LAK with a full core hole on r²SCAN geometries predicts that an O atom (neighbours Ga at 1.81 Å (which has 5 O), Zn at 1.92 Å (4 O), Zn at 1.93 Å (4 O); 3.36 Å from the defect) at an O vacancy (charge 0; the missing O was bonded to 2 In and 1 Ga; nearest metals Ga at 1.2 Å, In at 1.8 Å, In at 2.6 Å, Ga at 3.3 Å and Zn at 3.6 Å) in low-density non-crystalline InGaZnO$_4$ (mass density 5.53 g/cm³) (remark: such values missed their lab check; a learned potential made the glass) has an O K-edge absorption onset shift relative to the same atom without the defect of 0.31 eV and an O K-edge NEXAFS centroid shift referenced to the same atom without the defect of 0.16 eV.